{"formula": "VSO4", "sg": "Cmcm", "xc": "r²SCAN", "net magnetic moment [μB per atom]": 0.00}
{"formula": "SrHf(BO3)2", "sg": "R-3", "xc": "r²SCAN", "net magnetic moment [μB per atom]": 0.00}
{"formula": "Rb5O", "sg": "No. 174", "xc": "optB86b-vdW", "net magnetic moment [μB per atom]": 0.00}
{"formula": "Bi2Te", "sg": "No. 164", "xc": "r2SCAN+D4", "net magnetic moment [μB per atom]": 0.00}
{"formula": "Hf4SiB7", "sg": "No. 187", "xc": "r²SCAN", "net magnetic moment [μB per atom]": 0.00}
{"formula": "CdGa2SnP4", "sg": "No. 121", "xc": "HSE06+D3", "net magnetic moment [μB per atom]": 0.00}
{"formula": "PbSc2Se4", "sg": "No. 166", "xc": "vdW-DF3-opt2", "net magnetic moment [μB per atom]": 0.00}
{"formula": "HgSiSb2", "sg": "No. 122", "xc": "r²SCAN", "net magnetic moment [μB per atom]": 0.00}
{"formula": "ZnN2O2F4", "sg": "No. 12", "xc": "HSE06+D3", "net magnetic moment [μB per atom]": 0.00}
{"formula": "Y4CON2", "sg": "R-3m", "xc": "PBEsol", "net magnetic moment [μB per atom]": 0.00}
{"formula": "Sc2SbTe", "sg": "No. 123", "xc": "r2SCAN+rVV10", "net magnetic moment [μB per atom]": 0.00}
{"formula": "WSb2O6", "sg": "No. 42", "xc": "r²SCAN", "net magnetic moment [μB per atom]": 0.00}
{"formula": "Mn3FeO4", "sg": "No. 12", "xc": "r2SCAN+U", "net magnetic moment [μB per atom]": 0.12}
{"formula": "Li3Mn3Sn2", "sg": "Pn-3m", "xc": "r²SCAN", "net magnetic moment [μB per atom]": 0.51}
{"formula": "LiPb2", "sg": "P-3m1", "xc": "r²SCAN", "net magnetic moment [μB per atom]": 0.00}
{"formula": "Li2NiCuH6", "sg": "Fm-3m", "xc": "r²SCAN", "net magnetic moment [μB per atom]": 0.00}
{"formula": "C10H2F3", "sg": "No. 38", "xc": "r²SCAN", "net magnetic moment [μB per atom]": 0.00}
{"formula": "TlBaMg3V3O12", "sg": "Imma", "xc": "r²SCAN", "net magnetic moment [μB per atom]": 0.00}
{"formula": "SmEr9Bi2Pt2Sn7Ge2SiO42", "sg": "C2/m", "xc": "r²SCAN", "remark": "4f moments left out", "net magnetic moment [μB per atom]": 0.00}
{"formula": "KCdInSb2", "sg": "Pnma", "xc": "rev-vdW-DF2", "net magnetic moment [μB per atom]": 0.00}
{"formula": "AlGe2", "sg": "No. 51", "xc": "r²SCAN", "net magnetic moment [μB per atom]": 0.00}
{"formula": "BiMnTiO5", "sg": "No. 55", "xc": "r2SCAN+U", "net magnetic moment [μB per atom]": 0.00}
{"formula": "K4Bi2O", "sg": "No. 139", "xc": "vdW-DF3-opt2", "net magnetic moment [μB per atom]": 0.00}
{"formula": "hexagonal Li2O2", "sg": "No. 194", "xc": "PBE0", "net magnetic moment [μB per atom]": 0.00}
{"formula": "As2SeS2", "sg": "No. 15", "xc": "r2SCAN+rVV10", "net magnetic moment [μB per atom]": 0.00}
{"formula": "Rb2KBa2W2O8(AsO4)", "sg": "No. 2", "xc": "r2SCAN0", "net magnetic moment [μB per atom]": 0.00}
{"formula": "altaite (PbTe)", "xc": "r2SCAN+rVV10", "net magnetic moment [μB per atom]": 0.00}
{"formula": "ordered Mg0.5Zn0.5Sb2", "sg": "No. 7", "xc": "r²SCAN", "net magnetic moment [μB per atom]": 0.00}
{"formula": "Te8S", "sg": "No. 5", "xc": "r²SCAN", "net magnetic moment [μB per atom]": 0.00}
{"formula": "CoAsS", "sg": "No. 31", "xc": "r²SCAN", "net magnetic moment [μB per atom]": 0.00}
{"formula": "NdBO3", "sg": "No. 167", "xc": "r²SCAN", "remark": "4f moments left out", "net magnetic moment [μB per atom]": 0.00}
{"formula": "In3Se4", "sg": "P-3m1", "xc": "r2SCAN+rVV10", "net magnetic moment [μB per atom]": 0.00}